With r²SCAN+rVV10, we obtain for Cs2Ce2HfSe6 (space group C2/m) an electron DOS mass mde of 1.1 m_e, an effective density of states for electrons at T = 300 K of 2.9e+19 cm^-3, an energy distance to the next-lowest conduction band with the same spin orientation of 0.15 eV, a DOS effective mass m*_DOS (holes) of 32 m_e, an effective density of states at the valence band edge at 300 K of 4.6e+21 cm^-3 and an energy separation to the next valence band of the same spin of 1.45 eV.
Calculations on TmPt2B (space group P6222) with DFT (r2SCAN) yield a closest Pt–B contact distance of 2.07 Å and a closest Tm–B contact distance of 2.95 Å.
With r²SCAN+rVV10, we obtain for monoclinic NpInCl5 (space group C2/c, No. 15) an electron DOS mass mde of 13 m_e, an effective density of states for electrons at T = 300 K of 1.2e+21 cm^-3, an energy distance to the next-lowest conduction band with the same spin orientation of 0.00 eV, a hole effective mass mh* of 3.4 m_e, a DOS effective mass m*_DOS (holes) of 3.1 m_e and an effective density of states at the valence band edge at 300 K of 1.3e+20 cm^-3.
Calculations on cubic Tb3SiBr3 (space group I4132, No. 214) with r²SCAN+rVV10 yield a closest Tb–Si contact distance of 2.75 Å and a closest Tb–Br contact distance of 2.97 Å.
With DFT (r2SCAN), we obtain for hexagonal GaBaGe (space group P63/mmc, No. 194) a closest Ga–Ge contact distance of 2.53 Å, a closest Ba–Ga contact distance of 3.44 Å and a closest Ba–Ge contact distance of 3.47 Å.
With DFT (r2SCAN), we obtain for Y6Ag5Sn (space group Immm) a ρλ along the worst axis of 29.2 ×10⁻¹⁶ Ω m².
With DFT (r2SCAN), we obtain for La3YAg4 (space group P4/mmm) a volume-normalised absorption cross-section of a small spherical particle in water over 400–700 nm of 28 μm²/μm³ and a volume-normalised absorption cross-section of a small spherical particle in water over 700–1350 nm of 7.4 μm²/μm³.
With r²SCAN+rVV10, we obtain for monoclinic C14H10Br2CoN2S2 (space group P2/c, No. 13) an energy above the hull (EAH) of 250 meV per atom, an atomisation energy per atom of 5.05 eV per atom and a mass density of 2.16 g/cm3.
With DFT (r2SCAN), we obtain for hexagonal Mg17Sr2 (space group P63/mmc, No. 194) a volume-normalised absorption cross-section of a small spherical particle in water over 400–700 nm of 9.7 μm²/μm³ and a volume-normalised absorption cross-section of a small spherical particle in water over 700–1350 nm of 2.6 μm²/μm³.
With DFT (r2SCAN), we obtain for orthorhombic Ir3Co (space group Pmmm, No. 47) a g(EF) of 0.82 per eV per atom.
With hybrid DFT (HSE06), we obtain for rhombohedral MnHg3Br8 (space group R-3m, No. 166) a max. abs. magnetic moment per Mn atom (within atomic spheres) of 4.58 μB.
Calculations on orthorhombic Pt8La2As (space group Amm2, No. 38) with DFT (r2SCAN) yield a shear modulus G of 58.5 GPa, an elastic modulus of 158 GPa, a Poisson's ratio of 0.35, a mass density of 15.2 g/cm3, a bulk modulus under hydrostatic loading of 169 GPa and a universal elastic anisotropy index of 0.15.
With DFT (r2SCAN), we obtain for orthorhombic Sn2Ga2Y3 (space group Immm, No. 71) an unscreened plasma frequency of 3.24 eV, an rms band velocity at the Fermi level of 4.19 ×10⁵ m/s, a ρ0λ product of 20.5 ×10⁻¹⁶ Ω m², a smallest principal plasma frequency of 2.62 eV, an ωp,max of 3.96 eV and a resistivity–mean free path product along the best axis of 13.9 ×10⁻¹⁶ Ω m².
Calculations on monoclinic Mn3Si3O10 (space group C2/c, No. 15) with r²SCAN+U yield a first-order pressure coefficient of the electronic gap of 14.8 meV/GPa, a calculated bandgap volume deformation potential αV of -1.01 eV, a calculated direct-gap volume deformation potential aV of -0.97 eV, a slope of ln(magnetic moment) vs. ln(volume) of 0.07 and a bulk modulus under hydrostatic loading of 67.7 GPa.
With DFT (r2SCAN), we obtain for rhombohedral Pt2PdY4 (space group R-3m, No. 166) a L* value of 73, a CIE 1976 a* coordinate of 3, a b* of 16 and a C*ab of 16.
With r²SCAN+rVV10, we obtain for tetragonal BiAgRb2Cl6 (space group I4/m, No. 87) a heat of formation of -1.60 eV per atom.
With r²SCAN+rVV10, we obtain for monoclinic C2H2KN9 (space group P21/c, No. 14) an avg. Bader vol. (K) of 19.4 Å3, an avg. Bader vol. (C) of 5.1 Å3, an avg. Bader vol. (N) of 14.0 Å3 and an avg. Bader vol. (H) of 2.7 Å3.
Calculations on LaPdBeN (space group P4/nmm) with DFT (r2SCAN) yield an avg. Bader vol. (La) of 19.9 Å3, an avg. Bader vol. (Pd) of 21.9 Å3, an avg. Bader vol. (Be) of 2.1 Å3 and an avg. Bader vol. (N) of 17.0 Å3.
With r²SCAN+rVV10, we obtain for tetragonal SnCaSe2 (space group P4/nmm, No. 129) an avg. Bader vol. (Ca) of 14.0 Å3, an avg. Bader vol. (Sn) of 23.4 Å3 and an avg. Bader vol. (Se) of 34.3 Å3.
Calculations on monoclinic LiBH4·H2O (space group P21/c, No. 14) with r²SCAN + spin-orbit coupling yield a spin-splitting energy ΔE (VB) of 0.00 meV, a valence-band spin-splitting constant of 0.00 eV Å, a conduction-band spin splitting Δc of 0.00 meV and a spin-splitting strength α in the conduction band of 0.00 eV Å.
With DFT (r2SCAN), we obtain for tetragonal CoFe4 (space group I4/mmm, No. 139) a reflectivity at 450 nm of 50 %, a reflectivity at 550 nm of 52 %, a reflectivity at 633 nm of 55 % and a reflectivity at 650 nm of 56 %.
With DFT (r2SCAN), we obtain for Zr5RuCu4 (space group P4/mmm) a L* value of 76, a CIE 1976 a* coordinate of -1, a b* of 8 and a C*ab of 8.
With DFT (r2SCAN), we obtain for CaYPd5Si2 (space group P4/mmm) a volume of 17.1 A^3/atom.
With DFT (r2SCAN), we obtain for Y3Mg2Pt3In (space group Amm2) an avg. Bader vol. (Y) of 16.0 Å3, an avg. Bader vol. (Mg) of 6.9 Å3, an avg. Bader vol. (Pt) of 36.0 Å3 and an avg. Bader vol. (In) of 22.9 Å3.